Computed values

When ordered AlAs₀.₈Sb₀.₂ (I-4m2) is calculated with DFT-PBEsol (remark: without LO-TO splitting), the highest optical phonon frequency at Γ is 374 cm-1.

When Sc₂InAl₂N₅ (R-3m) (at 8 GPa) is calculated with DFT (r2SCAN) (remark: without LO-TO splitting), the highest optical phonon frequency at Γ is 761 cm-1.

When Zn5SeTe4 (I-4m2) is calculated with DFT (r2SCAN) (remark: without LO-TO splitting), the highest optical phonon frequency at Γ is 210 cm-1.

When ordered Sc₀.₇₅Ga₀.₂₅N (Cmmm) (-1.5% biaxial strain in the (010) plane) is calculated with PET-OMAD-S (machine-learned potential) (remark: without LO-TO splitting), the highest optical phonon frequency at Γ is 695 cm-1.

We ran DFT-PBEsol on Ba2PdCuAl6 (R-3m) (remark: without LO-TO splitting) and found that its highest optical phonon frequency at Γ is 443 cm-1.

When NaLiTeO₄ (I-4) is calculated with DFT (r2SCAN) (remark: without LO-TO splitting), the highest optical phonon frequency at Γ is 796 cm-1.

When InGaMo₂O₈ (P-3m1) is calculated with PET-MAD-S 1.6 (machine-learned potential) (remark: without LO-TO splitting), the highest optical phonon frequency at Γ is 983 cm-1.

When TaCu3 (Pm-3m) (on the lattice of VCu3) is calculated with SevenNet-0 (machine-learned potential) (remark: without LO-TO splitting), the highest optical phonon frequency at Γ is 271 cm-1.

When RhPdCu₆ (P4/mmm) is calculated with DFT-PBEsol (remark: without LO-TO splitting), the highest optical phonon frequency at Γ is 255 cm-1.

When CaRuO4 (I41/a) is calculated with hybrid DFT (HSE06) (remark: without LO-TO splitting), the highest optical phonon frequency at Γ is 874 cm-1.

We ran PET-MAD-S 1.6 (machine-learned potential) on BaAu₂GaGe (I-4m2) (remark: without LO-TO splitting) and found that its highest optical phonon frequency at Γ is 162 cm-1.

When ZnPb₂SnTe₄ (P2/m) is calculated with DFT-PBEsol (remark: without LO-TO splitting), the highest optical phonon frequency at Γ is 120 cm-1.